Computed values

The (110) surface of zircon (ZrSiO4) (7.0 Å thin film) was studied in LDA, where its surface energy γ equals 1.53 J m⁻².
Within r2SCAN+rVV10, the (110) surface of IrRhAl2 (P4/mmm, tetragonal) (8.4 Å thin film) (remark: doubtful: it includes the strain energy of another functional's geometry) is found to have a surface energy γ of 2.37 J m⁻².
Within PET-MAD-S 1.6 (machine-learned potential), the (110) surface of CuAu-type NaBi (19.2 Å thin film) is found to have a surface energy γ of 0.25 J m⁻².
The (100) surface of WGeSi (I4mm) (4.9 Å film) was studied in revPBE (remark: doubtful: it includes the strain energy of another functional's geometry), where its surface energy γ equals 1.96 J m⁻².
Within RPBE, the (100) surface of W2CoB2 (Immm, orthorhombic) (9.5 Å thin film) (remark: doubtful: it includes the strain energy of another functional's geometry) is found to have a surface energy γ of 3.77 J m⁻².
Within PBE, the (11-20) surface of 2H-ZnSe (8.1 Å thin film) is found to have a surface energy γ of 0.26 J m⁻². Experimentally, ZnSe (F-43m) has a surface energy of 0.6 J/m² ((110) face, fracture energy, fracture experiments).
The (100) surface of D023-ZrGa3 (I4/mmm) (8.0 Å film) was studied in PBE, where its surface energy γ equals 1.25 J m⁻².
Within SevenNet-l3i5+D3(BJ) (machine-learned potential), the (111) surface of Cu2O (Pn-3m, cubic) (5.0 Å thin film) is found to have a surface energy γ of 1.16 J m⁻².
The (100) surface of CoAuSi2 (Pmn21, orthorhombic) (5.3 Å thin film) was studied in PET-OMat-S (machine-learned potential), where its surface energy γ equals 1.18 J m⁻².
Within r2SCAN, the (001) surface of Ti2Ag (I4/mmm, tetragonal) (11.8 Å thin film) (remark: doubtful: it includes the strain energy of another functional's geometry) is found to have a surface energy γ of 2.92 J m⁻².
The (010) surface of YScInN3 (Imm2, orthorhombic) (7.1 Å thin film) was studied in PBE, where its surface energy γ equals 0.90 J m⁻².
The (110) surface of AgO4I (I-42m, tetragonal) (3.7 Å thin film) was studied in PET-OMat-S+D3(BJ) (machine-learned potential), where its surface energy γ equals 0.29 J m⁻².